First-principles data

Q: What does PBEsol (partly with r²SCAN force constants) + T-matrix and Boltzmann transport give for Cl on N's site in BN (F-43m) (charge +2, no free-carrier scattering) (remark: the same calculation in r2SCAN missed its lab check on dopants that give free carriers; the defect's scattering is probably a little low; from a small supercell, whose images affect the defect strongly)?
A: The threshold defect concentration (10% decrease in lattice thermal conductivity κ_lat, 300 K) is 6.2e+18 cm^-3 and the threshold defect concentration (50% decrease in lattice thermal conductivity κ_lat, 300 K) is 1.1e+20 cm^-3.

Task: estimate the r²SCAN + T-matrix and Boltzmann transport result for Ca on Si's site in zinc-blende GeSi (F-43m) (ordered model, charge -2, Ca relaxed off the site, no free-carrier scattering) (remark: this method missed its lab check on dopants that give free carriers; the real, disordered material conducts heat much less well).
Answer: threshold defect concentration (10% decrease in lattice thermal conductivity κ_lat, 300 K) 8.1e+17 cm^-3 and threshold defect concentration (50% decrease in lattice thermal conductivity κ_lat, 300 K) 1.7e+19 cm^-3

Q: What does PBEsol (partly with r²SCAN force constants) + T-matrix and Boltzmann transport give for the P_{Si} defect in 4H-carborundum (P6_3mc, No. 186) (4H polytype, quasi-cubic (k) Si site, charge +1, no free-carrier scattering, averaged over directions) (remark: the same calculation in r2SCAN missed its lab check on dopants that give free carriers; the defect's scattering is probably a little low)?
A: The threshold defect concentration (10% decrease in lattice thermal conductivity κ_lat, 300 K) is 2.9e+20 cm^-3.

Task: estimate the PBEsol (partly with r²SCAN force constants) + T-matrix and Boltzmann transport result for Au on In's site in zinc-blende InP (F-43m) (charge -2, no free-carrier scattering) (remark: the same calculation in r2SCAN missed its lab check on dopants that give free carriers; the defect's scattering is probably a little low).
Answer: threshold defect concentration (10% decrease in lattice thermal conductivity κ_lat, 300 K) 1.3e+18 cm^-3 and threshold defect concentration (50% decrease in lattice thermal conductivity κ_lat, 300 K) 4.1e+19 cm^-3

Q: What does r²SCAN + T-matrix and Boltzmann transport give for Pb on Ga's site in zinc-blende GaAs (F-43m) (charge +1, no free-carrier scattering) (remark: this method missed its lab check on dopants that give free carriers; the defect's scattering is probably a little low)?
A: The threshold defect concentration (10% decrease in lattice thermal conductivity κ_lat, 300 K) is 5.9e+18 cm^-3 and the threshold defect concentration (50% decrease in lattice thermal conductivity κ_lat, 300 K) is 1.5e+20 cm^-3.

Task: estimate the r²SCAN + T-matrix and Boltzmann transport result for the Fe_{i} defect in rutile tin(IV) oxide (charge +3, 5 unpaired electrons, no free-carrier scattering, averaged over directions) (remark: this method missed its lab check on dopants that give free carriers; the defect's scattering is probably a little low; leaves out scattering by the defect's spin or reorientation).
Answer: threshold defect concentration (10% decrease in lattice thermal conductivity κ_lat, 300 K) 9.9e+18 cm^-3 and threshold defect concentration (50% decrease in lattice thermal conductivity κ_lat, 300 K) 1.4e+20 cm^-3

Q: What does r²SCAN + T-matrix and Boltzmann transport give for the H_{i} defect in beta-trisilicon tetranitride (charge +1, no free-carrier scattering, averaged over directions) (remark: this method missed its lab check on dopants that give free carriers; the defect's scattering is probably a little low; this method makes the pure crystal's conductivity far too high; a defect's relative effect may be much too large)?
A: The threshold defect concentration (10% decrease in lattice thermal conductivity κ_lat, 300 K) is 6.7e+19 cm^-3.

Q: What does HSE06 (partly with r²SCAN force constants) + T-matrix and Boltzmann transport give for the H_{i} defect in periclase (magnesium monoxide) (charge +1, no free-carrier scattering) (remark: the same calculation in r2SCAN missed its lab check on dopants that give free carriers; the defect's scattering is probably a little low)?
A: The threshold defect concentration (10% decrease in lattice thermal conductivity κ_lat, 300 K) is 3.9e+19 cm^-3 and the threshold defect concentration (50% decrease in lattice thermal conductivity κ_lat, 300 K) is 5.7e+20 cm^-3.

Q: What does r²SCAN + T-matrix and Boltzmann transport give for the Sb_{Al} defect in 2H-aluminium nitride (charge -2, no free-carrier scattering, averaged over directions) (remark: this method missed its lab check on dopants that give free carriers; the defect's scattering is probably a little low)?
A: The threshold defect concentration (10% decrease in lattice thermal conductivity κ_lat, 300 K) is 1.3e+18 cm^-3 and the threshold defect concentration (50% decrease in lattice thermal conductivity κ_lat, 300 K) is 2e+19 cm^-3.

Task: estimate the HSE06 (partly with r²SCAN force constants) + T-matrix and Boltzmann transport result for the Si_{O} defect in corundum (aluminum(III) oxide) (charge +4, Si relaxed off the site, like an interstitial beside a vacancy, no free-carrier scattering, averaged over directions) (remark: the same calculation in r2SCAN missed its lab check on dopants that give free carriers; the defect's scattering is probably a little low).
Answer: threshold defect concentration (10% decrease in lattice thermal conductivity κ_lat, 300 K) 1.5e+19 cm^-3 and threshold defect concentration (50% decrease in lattice thermal conductivity κ_lat, 300 K) 2.3e+20 cm^-3

Task: estimate the PBEsol (partly with r²SCAN force constants) + T-matrix and Boltzmann transport result for interstitial Si in zinc-blende AlP (F-43m) (charge +2, no free-carrier scattering) (remark: the same calculation in r2SCAN missed its lab check on dopants that give free carriers; the defect's scattering is probably a little low).
Answer: threshold defect concentration (10% decrease in lattice thermal conductivity κ_lat, 300 K) 2.8e+18 cm^-3 and threshold defect concentration (50% decrease in lattice thermal conductivity κ_lat, 300 K) 6.2e+19 cm^-3

Task: estimate the PBEsol (partly with r²SCAN force constants) + T-matrix and Boltzmann transport result for the As_{Zn} defect in IGZO (ZnInGaO4) (R3m, No. 160) (ordered model, charge +3, no free-carrier scattering, averaged over directions) (remark: the same calculation in r2SCAN missed its lab check on dopants that give free carriers; the defect's scattering is probably a little low; the real, disordered material conducts heat much less well).
Answer: threshold defect concentration (10% decrease in lattice thermal conductivity κ_lat, 300 K) 2e+19 cm^-3 and threshold defect concentration (50% decrease in lattice thermal conductivity κ_lat, 300 K) 4.1e+20 cm^-3

Q: What does PBEsol (partly with r²SCAN force constants) + T-matrix and Boltzmann transport give for the Mo_{Al} defect in cubic aluminium arsenide (charge +1, 2 unpaired electrons, no free-carrier scattering) (remark: the same calculation in r2SCAN missed its lab check on dopants that give free carriers; the defect's scattering is probably a little low; leaves out scattering by the defect's spin or reorientation)?
A: The threshold defect concentration (10% decrease in lattice thermal conductivity κ_lat, 300 K) is 5.7e+18 cm^-3 and the threshold defect concentration (50% decrease in lattice thermal conductivity κ_lat, 300 K) is 8.2e+19 cm^-3.

Q: What does HSE06 (partly with r²SCAN force constants) + T-matrix and Boltzmann transport give for the Mo_{B} defect in zinc blende boron monophosphide (F-43m, No. 216) (charge +1, 2 unpaired electrons, no free-carrier scattering) (remark: the same calculation in r2SCAN missed its lab check on dopants that give free carriers; leaves out scattering by the defect's spin or reorientation; from a small supercell, whose images affect the defect strongly)?
A: The threshold defect concentration (10% decrease in lattice thermal conductivity κ_lat, 300 K) is 1.4e+18 cm^-3 and the threshold defect concentration (50% decrease in lattice thermal conductivity κ_lat, 300 K) is 2.2e+19 cm^-3.

Q: What does r²SCAN + T-matrix and Boltzmann transport give for the H_{C} defect in diamond (carbon) (neutral, 1 unpaired electron, H relaxed off the site) (remark: this method missed its lab check; leaves out scattering by the defect's spin or reorientation)?
A: The threshold defect concentration (10% decrease in lattice thermal conductivity κ_lat, 300 K) is 2.2e+18 cm^-3 and the threshold defect concentration (50% decrease in lattice thermal conductivity κ_lat, 300 K) is 2.9e+19 cm^-3.

Task: estimate the r²SCAN + T-matrix and Boltzmann transport result for the Sb_{Ga} defect in wurtzite gallium mononitride (P6_3mc, No. 186) (charge +2, no free-carrier scattering, averaged over directions) (remark: this method missed its lab check on dopants that give free carriers; the defect's scattering is probably a little low).
Answer: threshold defect concentration (10% decrease in lattice thermal conductivity κ_lat, 300 K) 1.4e+19 cm^-3 and threshold defect concentration (50% decrease in lattice thermal conductivity κ_lat, 300 K) 2e+20 cm^-3

Task: estimate the HSE06 (partly with r²SCAN force constants) + T-matrix and Boltzmann transport result for the P_{Sb} defect in gallium(III) antimonide-I (neutral) (remark: the same calculation in r2SCAN missed its lab check).
Answer: threshold defect concentration (10% decrease in lattice thermal conductivity κ_lat, 300 K) 2.5e+19 cm^-3 and threshold defect concentration (50% decrease in lattice thermal conductivity κ_lat, 300 K) 3.2e+20 cm^-3

Q: What does HSE06 (partly with r²SCAN force constants) + T-matrix and Boltzmann transport give for H on O's site in bixbyite In2O3 (Ia-3) (charge +1, no free-carrier scattering) (remark: the same calculation in r2SCAN missed its lab check on dopants that give free carriers; the defect's scattering is probably a little low; rough, as an atom is too loosely held to be harmonic)?
A: The threshold defect concentration (10% decrease in lattice thermal conductivity κ_lat, 300 K) is 3.2e+19 cm^-3 and the threshold defect concentration (50% decrease in lattice thermal conductivity κ_lat, 300 K) is 6.2e+20 cm^-3.

Q: What does r²SCAN + T-matrix and Boltzmann transport give for the Al_{Zn} defect in wurtzite zinc monoxide (P6_3mc, No. 186) (charge +1, no free-carrier scattering, averaged over directions) (remark: this method missed its lab check on dopants that give free carriers; the defect's scattering is probably a little low)?
A: The threshold defect concentration (10% decrease in lattice thermal conductivity κ_lat, 300 K) is 5e+19 cm^-3 and the threshold defect concentration (50% decrease in lattice thermal conductivity κ_lat, 300 K) is 6.5e+20 cm^-3.